First-principles data

A substitutional Zr impurity at the Ti site (14-fold site) in Al2Ti3Hf [P-3m1] (doped with 16.7% zirconium) was studied in optB88-vdW, where its D(E) averaged from about 0.4 eV below to about 0.4 eV above E_F equals 0.988 states/eV per atom. K2UO4 [I4/mmm] was studied in HSE, where its calculated widest DOS gap near the Fermi level E_F equals 3.991 eV and its calculated energy separation between the highest filled and lowest empty states equals 3.991 eV. A (110) slab of B1 neptunium monotelluride (6.5 Å thick) was studied in PBEsol+SOC, where its electron work function equals 3.05 eV. Within GGA-PBEsol, a thin (010)-oriented layer of Pt2B (roughly 8 Å in thickness, outermost Pt sites occupied by Ni) is found to have an electron work function of 4.77 eV. A substitutional I impurity at the Se site in Zn2HgMgSe4 [I-42m] (site fraction 1/16) was studied in r2SCAN+D3(BJ)-ATM (remark: doubtful: it includes the strain energy of another functional's geometry), where its energy of substitution equals 1.28 eV. Within r2SCAN+D3(BJ)-ATM, the (100) surface of InGa3Al2As6 [C2] (6.1 Å film) is found to have an IP of 5.42 eV. A (11-20) slab of AgPtRu2 [R3m] (8.1 Å thick) was studied in r²SCAN, where its average nearest-neighbor distance equals 2.600 Å, its geometric slab thickness excluding atomic radii equals 7.205 Å and its separation of the closest pair of atoms equals 2.492 Å. Within r²SCAN, a substitutional Sn impurity at the Si site in dimagnesium silicide [Pnma] (site fraction 1/16) is found to have an a of 7.030 Å, a b-axis lattice constant of 4.213 Å, a c-axis lattice parameter of 8.024 Å, a mean dopant–neighbour distance over the 9 closest atoms of 2.942 Å and a relative variation of the volume per atom of 1.334 %. Within r²SCAN, a (100) slab of Sn2ZnY [P4/nmm] (4.3 Å thick) is found to have a D(E) averaged from about 0.2 eV below to about 0.2 eV above E_F of 0.712 states/eV per atom. A neutral As vacancy (site 1 of 6) in In2Al5As6Sb [Cm] (42-atom cell, from the pure elements) was studied in GGA-PBEsol, where its E_form equals 3.85 eV. Within MS1, a (11-20) slab of CuAuZr [P-6m2] (13.4 Å thick) is found to have a D(E) averaged from about 0.2 eV below to about 0.2 eV above E_F of 0.811 states/eV per atom. Within GGA-PBEsol, Ir3Ge [I4/mcm] (remark: without LO-TO splitting) is found to have a highest phonon wavenumber at q = 0 (without LO–TO splitting) of 292 1/cm. Within GGA-PBEsol, a neutral In monovacancy in In2Hf6N [Fm-3m] (36-atom supercell) is found to have a D(E) averaged from about 0.4 eV below to about 0.4 eV above E_F of 0.859 states/eV per atom. Within r2SCAN+SOC, CoAl4 [I4/mmm] is found to have a D(E) averaged from about 0.4 eV below to about 0.4 eV above E_F of 0.407 states/eV per atom. Within r2SCAN+SOC, a substitutional Si impurity at the Al site (next to 8 Al and 4 Zr) in Al5Ti2Zr [I4/mmm] (site fraction 1/25) is found to have a D(E) averaged from about 0.4 eV below to about 0.4 eV above E_F of 0.481 states/eV per atom. Within r²SCAN, a neutral Au monovacancy (next to 12 Au) in Au7Pt [Fm-3m] (32-atom supercell) is found to have a mean radial displacement of the defect's first coordination shell (positive outward) of -0.055 Å and a max. displacement of host atoms of 0.055 Å. Within MACE-MPA-0 (machine-learned potential), Ni5Pd [P-6m2] is found to have an average volume per atom of 11.8 Å³ per atom. Within PET-OMat-S (machine-learned potential), the (110) surface of PdAgZnIn [F-43m] (6.8 Å film) is found to have a surface energy per unit area of 0.68 J m⁻². A neutral P vacancy (site 1 of 6) in Ga2B5P6Sb [R3m] (42-atom cell) was studied in r2SCAN+D3(BJ)-ATM (remark: doubtful: a label or description may not fit the structure that was computed), where its calculated energy separation between the highest filled and lowest empty states equals 0.000 eV. Within HSE, a (10-10) slab of IrTa3Zr2 [P6_3/mmc] (4.8 Å thick) (remark: doubtful: it includes the strain energy of another functional's geometry) is found to have a surface energy per unit area of 2.56 J m⁻². Within r2SCAN+SOC, a substitutional Mn impurity at the vanadium site in W2VNb [F-43m] (site fraction 1/8) is found to have a D(E) averaged from about 0.4 eV below to about 0.4 eV above E_F of 0.769 states/eV per atom. Within GGA-PBEsol, a neutral Fe-on-Sb antisite in skutterudite Fe4EuSb12 (34-atom supercell) (remark: not the ground state; doubtful) is found to have a D(E) averaged from about 0.4 eV below to about 0.4 eV above E_F of 0.850 states/eV per atom, a spin polarization ratio near the Fermi energy of 51.27 %, a total magnetic moment per cell of 13.06 μ_B and a highest spin moment of any atom of 6.828 μ_B. Within GGA-PBEsol, a substitutional Pb impurity at the Ta site in trirutile VTa2O6 (site fraction 1/8) (remark: not the ground state) is found to have a total magnetic moment per cell of 9 μ_B and a highest spin moment of any atom of 1.910 μ_B. PtPdGe [P4/nmm] was studied in r2SCAN+SOC, where its E_f equals -0.44 eV/atom.